First-principles data

Compound; Space group; System; Method; Remark; Result
SnZnAs2; Cm; -; r²SCAN; -; density of states within about 0.2 eV of the Fermi energy 0.031 states/eV per atom
TiCrSiC3; P3m1; in the unit cell of WTiSiC3; HSE06; -; largest local magnetic moment (spin contribution) 2.200 μB
ZrBaN2; R-3m; -; r²SCAN; -; average volume per atom 15.9 Å³ per atom
C2H6Cl5SeTa; Cmc21; +1.12% shear strain between [001] and [100]; LDA; doubtful: the cell may not be fully relaxed; calculated VBM–CBM gap 2.09 eV